crystal & symmetry & system & theory & remark & result \\
\hline
WSe2 & - & Ga substituting for W in a sheet, 1 in 12 & PBEsol & doubtful: the moment doesn't fit the electron count, so bands are partly filled on this k-mesh & net spin moment of the cell 0.501 μB; largest spin moment on one atom 0.042 μB \\
CaFeP2O7 & P-1 & neutral Ca-on-Fe antisite, 44-atom cell, from the pure elements & r2SCAN & doubtful: it includes the strain energy of another functional's geometry & defect formation energy -4.80 eV \\
MnN2V (11-20) surface & R-3m, No. 166 & 5.8 Å slab & PBE & - & work function 4.26 eV \\
S3TeVW & Pmn2_1, No. 31 & 2D slab, number of layers: 2 & PBE+D3(BJ) & - & cleavage energy 0.65 J/m2 \\
MoSeTe & - & 2D slab & PBEsol & doubtful & electron affinity 4.15 eV \\
ordered In0.5Ga0.5S & R3m, No. 160 & neutral vacant indium site, supercell size: 28 atoms & PBE+D3(BJ) & - & mean outward shift of the defect site's first shell of neighbours 0.214 Å; largest shift of a host atom 1.500 Å \\
Zn2Al5 & C2/m & Hg substituting for Zn, 1 in 10 & PET-OMat-S (machine-learned potential) & - & substitution energy 0.47 eV \\
ordered Ge0.5Si0.5O2 & Pmn2_1, No. 31 & - & rigid-ion Morse (force field) & - & volume 8.9 Å³/atom \\
In2Sb2SeTe5 & Cm & (010) surface, 8.5 Å film & PET-OMat-S (machine-learned potential) & - & surface energy 0.09 J/m2 \\
silicon(IV) oxide & P6_322, No. 182 & neutral vacant silicon site, supercell size: 36 atoms & PBE & - & mean outward shift of the defect site's first shell of neighbours -0.001 Å; largest shift of a host atom 0.214 Å \\
Cd8Se3Te5 & Pm & In substituting for Cd (site 6 of 8), 6.25% In & LDA & doubtful & net spin moment of the cell 0.291 μB; largest spin moment on one atom 0.050 μB \\
ordered Ti2In0.5Al0.5C & P-6m2, No. 187 & neutral vacant titanium site (site 2 of 2), vs. pure elements, 32 atoms/cell & PBEsol & doubtful: it includes the strain energy of another functional's geometry & defect formation energy 5.43 eV \\
Cu2Sb-type manganese aluminum germanide (100) surface & P4/nmm, No. 129 & 7.7 Å slab & PBEsol & - & net moment 0.76 μB/atom \\
O3SZn4 & P-43m, No. 215 & - & PBE & - & shear modulus (Hill average) 37.86 GPa; Young's modulus (Hill average) 101.8 GPa; energy of mixing from ZnO and ZnS in the F-43m structure 76.03 meV/atom; Poisson's ratio (Hill average) 0.345; longitudinal speed of sound in a polycrystal 5.619 km/s; transverse speed of sound in a polycrystal 2.735 km/s \\
Si4TiV (110) surface & F222, No. 22 & 6.1 Å slab & PBE & - & work function 4.23 eV \\
Bi3SbTe6 & - & 2D slab & PBE0@PBE & - & ionization energy 5.91 eV \\
BCoNi & Fmmm, No. 69 & - & MACE-MPA-0 (machine-learned potential) & - & lowest optical phonon at the zone centre (negative if imaginary) 124.5 cm⁻¹ \\
InGaSe2 & P63mc & neutral Ga-on-In antisite, 32-atom cell & HSE06@PBE & - & calculated widest gap near the Fermi level 1.083 eV; calculated gap between filled and empty levels 1.083 eV \\
ordered In0.5Ga0.5N (11-20) surface & P3m1, No. 156 & 5.0 Å slab & HSE06@PBE & - & ionization energy 6.12 eV \\
Mg2Sn3Ge3O8 & Pm & - & PBE & doubtful: it includes the strain energy of another functional's geometry & energy of mixing from MgSn3O4 and MgGe3O4 in the P21/m structure 5.372 meV/atom \\
manganese(IV) oxide & - & film with its surfaces parallel to the (100) planes, approx. thickness 9 Å, S instead of the outermost O & PBEsol & - & net moment 1.00 μB/atom \\
B20 cobalt monogermanide & - & zinc dopant on a cobalt site, 1 of 16 replaced & PBE & - & lattice constant a 4.666 Å; mean distance from the doped site to its 13 nearest neighbours 2.698 Å; change in volume per atom 1.782 % \\
O8SiTiZr2 & I-4m2, No. 119 & - & LDA & doubtful: it includes the strain energy of another functional's geometry & energy of formation -3.51 eV/atom \\
AlInO3 (11-20) surface & R3m, No. 160 & 9.7 Å slab & PBEsol & - & ionization energy 5.73 eV \\